{"formula": "amorphous In-Ga-O with In:Ga = 1:2", "case": "Ga atom (bonded to 4 O; 3.84 Å from the defect) at an O vacancy holding one H (charge -1; as H on metal; the missing O was bonded to 1 In and 2 Ga; nearest metals Ga at 1.8 Å, In at 2.1 Å, Ga at 2.4 Å, In at 3.0 Å and Ga at 3.6 Å)", "xc": "r2SCAN", "remark": "not checked against measurements; a learned potential made the glass; it may ionize in a larger cell; metals trap two of the electrons, and in HSE06 such forms are almost never as stable as charge +1; without the cell's charged background, about 0.2 eV higher per unit of positive charge; with the core hole its sign may differ", "initial-state chemical shift of the Ga 1s binding energy from its mean in the defect-free film [eV]": -0.14, "initial-state ΔBE(Ga 1s) vs. the same atom without the defect [eV]": -0.03}
{"formula": "amorphous Ga-Zn-O with Ga:Zn = 2:1", "case": "Ga atom (bonded to 4 O; 3.46 Å from the defect) at an O vacancy holding one H (charge +1; as H on metal; the missing O was bonded to 2 Ga and 2 Zn; nearest metals Zn at 1.9 Å, Ga at 1.9 Å, Zn at 2.4 Å, Ga at 2.4 Å and Zn at 3.4 Å)", "xc": "r2SCAN", "remark": "not checked against measurements; a learned potential made the glass; without the cell's charged background, about 0.2 eV higher per unit of positive charge; with the core hole its sign may differ", "initial-state chemical shift of the Ga 1s binding energy from its mean in the defect-free film [eV]": -0.05, "initial-state ΔBE(Ga 1s) vs. the same atom without the defect [eV]": 0.19}
{"formula": "amorphous Ga-Zn-O with Ga:Zn = 5:1", "case": "Ga atom (bonded to 5 O; 2.90 Å from the defect) at an O vacancy holding two H (charge +2; as one H on metal and a hydroxyl; the missing O was bonded to 3 Ga; nearest metals Ga at 1.8 Å, Ga at 2.0 Å, Ga at 2.2 Å, Ga at 3.1 Å and Zn at 3.6 Å)", "xc": "r2SCAN", "remark": "not checked against measurements; a learned potential made the glass; without the cell's charged background, about 0.2 eV higher per unit of positive charge; with the core hole its sign may differ", "initial-state chemical shift of the Ga 1s binding energy from its mean in the defect-free film [eV]": -0.05, "initial-state ΔBE(Ga 1s) vs. the same atom without the defect [eV]": 0.08}
{"formula": "amorphous In-Ga-O with In:Ga = 1:5", "case": "Ga atom (bonded to 5 O; 2.87 Å from the defect) at interstitial H (charge -1; as a hydroxyl; nearest metals Ga at 2.4 Å, In at 2.6 Å, Ga at 2.7 Å, Ga at 2.9 Å and Ga at 2.9 Å)", "xc": "r2SCAN", "remark": "not checked against measurements; a learned potential made the glass; metals trap two of the electrons, and in HSE06 such forms are almost never as stable as charge +1; without the cell's charged background, about 0.2 eV higher per unit of positive charge; with the core hole its sign may differ", "initial-state chemical shift of the Ga 1s binding energy from its mean in the defect-free film [eV]": -0.44, "initial-state ΔBE(Ga 1s) vs. the same atom without the defect [eV]": 0.02}
{"formula": "a-Ga2O3", "case": "Ga atom (bonded to 5 O; 3.24 Å from the defect) at an O vacancy holding two H (charge +2; as one H on metal and a hydroxyl; the missing O was bonded to 3 Ga; nearest metals Ga at 1.8 Å, Ga at 1.9 Å, Ga at 2.3 Å, Ga at 3.0 Å and Ga at 3.7 Å)", "xc": "r2SCAN", "remark": "not checked against measurements; a learned potential made the glass; without the cell's charged background, about 0.2 eV higher per unit of positive charge; with the core hole its sign may differ", "initial-state chemical shift of the Ga 1s binding energy from its mean in the defect-free film [eV]": 0.36, "initial-state ΔBE(Ga 1s) vs. the same atom without the defect [eV]": -0.01}
{"formula": "In-Ga-Zn oxide (amorphous, 1:3:6 metal atomic ratio)", "case": "Ga atom (bonded to 4 O; 3.96 Å from the defect) at an O vacancy holding one H (charge +1; as H on metal; the missing O was bonded to 4 Zn; nearest metals Zn at 2.0 Å, Zn at 2.0 Å, Zn at 2.9 Å, Zn at 2.9 Å and Zn at 3.3 Å)", "xc": "r2SCAN", "remark": "not checked against measurements; a learned potential made the glass; without the cell's charged background, about 0.2 eV higher per unit of positive charge; with the core hole its sign may differ", "initial-state chemical shift of the Ga 1s binding energy from its mean in the defect-free film [eV]": -0.27, "initial-state ΔBE(Ga 1s) vs. the same atom without the defect [eV]": 0.00}
{"formula": "low-density amorphous InGaZnO4 (5.24 g/cm³)", "case": "Ga atom (bonded to 4 O; 4.00 Å from the defect) at an O vacancy (charge +2; the missing O was bonded to 1 In, 1 Ga and 1 Zn; nearest metals Zn at 1.8 Å, In at 2.3 Å, Ga at 2.5 Å, Ga at 3.5 Å and In at 4.0 Å)", "xc": "r2SCAN", "remark": "not checked against measurements; a learned potential made the glass; includes a lasting rearrangement of the glass; without the cell's charged background, about 0.2 eV higher per unit of positive charge; with the core hole its sign may differ", "initial-state chemical shift of the Ga 1s binding energy from its mean in the defect-free film [eV]": -0.10, "initial-state ΔBE(Ga 1s) vs. the same atom without the defect [eV]": -0.17}
{"formula": "amorphous In-Ga-Zn oxide (In:Ga:Zn = 1:4:1)", "case": "Ga atom (neighbours O at 1.81, 1.85 and 1.87 Å; H at 1.63 Å; nearest metal Ga at 3.00 Å; 1.63 Å from the defect) at an O vacancy holding two H (charge +2; as one H on metal and a hydroxyl; the missing O was bonded to 3 Ga and 1 Zn; nearest metals Ga at 1.8 Å, Ga at 2.0 Å, Ga at 2.4 Å, Zn at 2.7 Å and Ga at 3.5 Å)", "xc": "r2SCAN", "remark": "not checked against measurements; a learned potential made the glass; without the cell's charged background, about 0.2 eV higher per unit of positive charge; with the core hole its sign may differ", "initial-state chemical shift of the Ga 1s binding energy from its mean in the defect-free film [eV]": 0.23, "initial-state ΔBE(Ga 1s) vs. the same atom without the defect [eV]": 0.31}
{"formula": "amorphous In-Ga-O with In:Ga = 1:1", "case": "Ga atom (bonded to 5 O; 3.61 Å from the defect) at interstitial H (charge +1; as a hydroxyl; nearest metals Ga at 2.5 Å, In at 2.7 Å, In at 2.7 Å, Ga at 2.8 Å and In at 3.1 Å)", "xc": "r2SCAN", "remark": "not checked against measurements; a learned potential made the glass; without the cell's charged background, about 0.2 eV higher per unit of positive charge; with the core hole its sign may differ", "initial-state chemical shift of the Ga 1s binding energy from its mean in the defect-free film [eV]": 0.58, "initial-state ΔBE(Ga 1s) vs. the same atom without the defect [eV]": 0.01}
{"formula": "In-Ga-Zn oxide (amorphous, 1:3:2 metal atomic ratio)", "case": "Ga atom (bonded to 4 O; 3.37 Å from the defect) at an O vacancy with one H 3.9 Å away (charge -1; as H on metal; the missing O was bonded to 1 Ga and 3 Zn; the metals nearest to the vacant site are Ga at 1.6 Å, Zn at 1.6 Å, Ga at 2.0 Å, Ga at 3.2 Å and Ga at 3.3 Å)", "xc": "r2SCAN", "remark": "not checked against measurements; a learned potential made the glass; it may ionize in a larger cell; metals trap two of the electrons, and in HSE06 such forms are almost never as stable as charge +1; without the cell's charged background, about 0.2 eV higher per unit of positive charge; with the core hole its sign may differ", "initial-state chemical shift of the Ga 1s binding energy from its mean in the defect-free film [eV]": -0.20, "initial-state ΔBE(Ga 1s) vs. the same atom without the defect [eV]": 0.04}
{"formula": "amorphous In-Ga-Zn oxide (In:Ga:Zn = 2:3:1)", "case": "Ga atom (bonded to 5 O; 3.39 Å from the defect) at an O vacancy with one H 3.9 Å away (charge -1; as H on metal; the missing O was bonded to 1 In, 2 Ga and 1 Zn; the metals nearest to the vacant site are Zn at 1.5 Å, Ga at 1.8 Å, Ga at 2.1 Å, Zn at 2.6 Å and In at 3.6 Å)", "xc": "r2SCAN", "remark": "not checked against measurements; a learned potential made the glass; metals trap two of the electrons, and in HSE06 such forms are almost never as stable as charge +1; without the cell's charged background, about 0.2 eV higher per unit of positive charge; with the core hole its sign may differ", "initial-state chemical shift of the Ga 1s binding energy from its mean in the defect-free film [eV]": 0.30, "initial-state ΔBE(Ga 1s) vs. the same atom without the defect [eV]": 0.38}
{"formula": "amorphous Ga-Zn oxide (Ga:Zn = 1:1)", "case": "Ga atom (with a share of the trapped electrons; neighbours O at 1.86, 1.87 and 1.92 Å; nearest metal Ga at 2.63 Å; 1.62 Å from the defect) at an O vacancy (charge 0; the missing O was bonded to 2 Ga and 1 Zn; nearest metals Ga at 1.5 Å, Ga at 1.6 Å, Zn at 2.3 Å, Zn at 3.3 Å and Ga at 3.6 Å)", "xc": "r2SCAN", "remark": "not checked against measurements; a learned potential made the glass; with the core hole its sign may differ", "initial-state chemical shift of the Ga 1s binding energy from its mean in the defect-free film [eV]": 0.06, "initial-state ΔBE(Ga 1s) vs. the same atom without the defect [eV]": 0.22}
{"formula": "amorphous In-Ga-Zn oxide (In:Ga:Zn = 1:2:1)", "case": "Ga atom (bonded to 4 O; 2.52 Å from the defect) at interstitial H (charge +1; as a hydroxyl; nearest metals Ga at 2.5 Å, Ga at 2.5 Å, Zn at 2.9 Å, In at 3.0 Å and In at 3.9 Å)", "xc": "r2SCAN", "remark": "not checked against measurements; a learned potential made the glass; without the cell's charged background, about 0.2 eV higher per unit of positive charge; with the core hole its sign may differ", "initial-state chemical shift of the Ga 1s binding energy from its mean in the defect-free film [eV]": 0.14, "initial-state ΔBE(Ga 1s) vs. the same atom without the defect [eV]": 0.30}
{"formula": "amorphous In-Ga-Zn oxide (In:Ga:Zn = 3:2:1)", "case": "Ga atom (bonded to 4 O; 3.17 Å from the defect) at interstitial H (charge +1; as a hydroxyl; nearest metals In at 2.5 Å, Zn at 2.5 Å, Zn at 2.8 Å, In at 2.9 Å and In at 3.0 Å)", "xc": "r2SCAN", "remark": "not checked against measurements; a learned potential made the glass; without the cell's charged background, about 0.2 eV higher per unit of positive charge; with the core hole its sign may differ", "initial-state chemical shift of the Ga 1s binding energy from its mean in the defect-free film [eV]": 0.04, "initial-state ΔBE(Ga 1s) vs. the same atom without the defect [eV]": -0.01}
{"formula": "In-Ga-Zn oxide (amorphous, 4:1:1 metal atomic ratio)", "case": "Ga atom (bonded to 4 O; 3.10 Å from the defect) at interstitial H (charge -1; as a hydroxyl; nearest metals Zn at 2.4 Å, In at 2.7 Å, In at 3.1 Å, Ga at 3.1 Å and Ga at 3.2 Å)", "xc": "r2SCAN", "remark": "not checked against measurements; a learned potential made the glass; it may ionize in a larger cell; metals trap two of the electrons, and in HSE06 such forms are almost never as stable as charge +1; includes a lasting rearrangement of the glass; without the cell's charged background, about 0.2 eV higher per unit of positive charge; with the core hole its sign may differ", "initial-state chemical shift of the Ga 1s binding energy from its mean in the defect-free film [eV]": 0.10, "initial-state ΔBE(Ga 1s) vs. the same atom without the defect [eV]": 0.20}
{"formula": "amorphous In-Ga-Zn oxide (In:Ga:Zn = 2:1:3)", "case": "Ga atom (bonded to 4 O; to 5 O without the defect; 3.48 Å from the defect) at an O vacancy holding one H (charge -1; as H on metal; the missing O was bonded to 3 In and 1 Zn; nearest metals In at 2.0 Å, In at 2.1 Å, Zn at 2.4 Å, Zn at 3.2 Å and Zn at 3.2 Å)", "xc": "r2SCAN", "remark": "not checked against measurements; a learned potential made the glass; it may ionize in a larger cell; metals trap two of the electrons, and in HSE06 such forms are almost never as stable as charge +1; includes a lasting rearrangement of the glass; without the cell's charged background, about 0.2 eV higher per unit of positive charge; with the core hole its sign may differ", "initial-state chemical shift of the Ga 1s binding energy from its mean in the defect-free film [eV]": 0.29, "initial-state ΔBE(Ga 1s) vs. the same atom without the defect [eV]": 0.40}
{"formula": "amorphous In-Ga-O with In:Ga = 2:1", "case": "Ga atom (neighbours O at 1.87, 1.89, 1.90 and 1.93 Å; H at 1.86 Å; nearest metal In at 3.12 Å; 1.86 Å from the defect) at an O vacancy holding one H (charge -1; as H on metal; the missing O was bonded to 2 In and 1 Ga; nearest metals Ga at 1.9 Å, In at 2.1 Å, In at 2.3 Å, In at 3.2 Å and Ga at 3.3 Å)", "xc": "r2SCAN", "remark": "not checked against measurements; a learned potential made the glass; metals trap two of the electrons, and in HSE06 such forms are almost never as stable as charge +1; without the cell's charged background, about 0.2 eV higher per unit of positive charge; with the core hole its sign may differ", "initial-state chemical shift of the Ga 1s binding energy from its mean in the defect-free film [eV]": 0.12, "initial-state ΔBE(Ga 1s) vs. the same atom without the defect [eV]": 0.01}
{"formula": "amorphous Ga-Zn oxide (Ga:Zn = 1:2)", "case": "Ga atom (bonded to 4 O; 2.45 Å from the defect) at interstitial H (charge -1; as a hydroxyl; nearest metals Ga at 2.5 Å, Zn at 2.6 Å, Ga at 2.7 Å, Zn at 2.7 Å and Zn at 2.7 Å)", "xc": "r2SCAN", "remark": "not checked against measurements; a learned potential made the glass; metals trap two of the electrons, and in HSE06 such forms are almost never as stable as charge +1; without the cell's charged background, about 0.2 eV higher per unit of positive charge; with the core hole its sign may differ", "initial-state chemical shift of the Ga 1s binding energy from its mean in the defect-free film [eV]": 0.20, "initial-state ΔBE(Ga 1s) vs. the same atom without the defect [eV]": 0.25}
{"formula": "amorphous Ga-Zn-O with Ga:Zn = 1:5", "case": "Ga atom (bonded to 4 O; 3.43 Å from the defect) (the lower in shift of 2 such) at interstitial H (charge -1; as a hydroxyl; nearest metals Ga at 2.3 Å, Zn at 2.6 Å, Zn at 2.7 Å, Ga at 2.7 Å and Ga at 3.4 Å)", "xc": "r2SCAN", "remark": "not checked against measurements; a learned potential made the glass; metals trap two of the electrons, and in HSE06 such forms are almost never as stable as charge +1; without the cell's charged background, about 0.2 eV higher per unit of positive charge; with the core hole its sign may differ", "initial-state chemical shift of the Ga 1s binding energy from its mean in the defect-free film [eV]": -0.36, "initial-state ΔBE(Ga 1s) vs. the same atom without the defect [eV]": -0.06}
{"formula": "amorphous In-Ga-Zn oxide (In:Ga:Zn = 5:1:6)", "case": "Ga atom (bonded to 4 O; 2.71 Å from the defect) at interstitial H (charge +1; as a hydroxyl; nearest metals In at 2.5 Å, In at 2.6 Å, In at 2.7 Å, Ga at 2.7 Å and Zn at 3.0 Å)", "xc": "r2SCAN", "remark": "not checked against measurements; a learned potential made the glass; without the cell's charged background, about 0.2 eV higher per unit of positive charge; with the core hole its sign may differ", "initial-state chemical shift of the Ga 1s binding energy from its mean in the defect-free film [eV]": -0.23, "initial-state ΔBE(Ga 1s) vs. the same atom without the defect [eV]": 0.02}
{"formula": "In-Ga-Zn oxide (amorphous, 2:1:2 metal atomic ratio)", "case": "Ga atom (bonded to 4 O; 3.26 Å from the defect) at an O vacancy holding one H (charge -1; as H on metal; the missing O was bonded to 3 In and 1 Zn; nearest metals In at 1.8 Å, In at 2.2 Å, Zn at 2.2 Å, In at 2.3 Å and Zn at 3.7 Å)", "xc": "r2SCAN", "remark": "not checked against measurements; a learned potential made the glass; it may ionize in a larger cell; metals trap two of the electrons, and in HSE06 such forms are almost never as stable as charge +1; without the cell's charged background, about 0.2 eV higher per unit of positive charge; with the core hole its sign may differ", "initial-state chemical shift of the Ga 1s binding energy from its mean in the defect-free film [eV]": -0.11, "initial-state ΔBE(Ga 1s) vs. the same atom without the defect [eV]": -0.19}
{"formula": "In-Ga-Zn oxide (amorphous, 3:1:1 metal atomic ratio)", "case": "Ga atom (bonded to 6 O; to 5 O without the defect; 2.40 Å from the defect) at interstitial H (charge +1; as a hydroxyl; nearest metals Ga at 2.4 Å, Zn at 2.4 Å, Zn at 2.7 Å, In at 3.0 Å and In at 3.2 Å)", "xc": "r2SCAN", "remark": "not checked against measurements; a learned potential made the glass; without the cell's charged background, about 0.2 eV higher per unit of positive charge; with the core hole its sign may differ", "initial-state chemical shift of the Ga 1s binding energy from its mean in the defect-free film [eV]": 0.30, "initial-state ΔBE(Ga 1s) vs. the same atom without the defect [eV]": 0.28}
{"formula": "amorphous In-Ga-Zn oxide (In:Ga:Zn = 10:1:1)", "case": "Ga atom (bonded to 4 O; 3.82 Å from the defect) at an O vacancy with one H 2.3 Å away (charge -1; as H on metal; the missing O was bonded to 3 In; the metals nearest to the vacant site are In at 1.5 Å, In at 1.9 Å, In at 2.3 Å, In at 3.1 Å and In at 3.5 Å)", "xc": "r2SCAN", "remark": "not checked against measurements; a learned potential made the glass; it may ionize in a larger cell; metals trap two of the electrons, and in HSE06 such forms are almost never as stable as charge +1; without the cell's charged background, about 0.2 eV higher per unit of positive charge; with the core hole its sign may differ", "initial-state chemical shift of the Ga 1s binding energy from its mean in the defect-free film [eV]": 0.14, "initial-state ΔBE(Ga 1s) vs. the same atom without the defect [eV]": 0.05}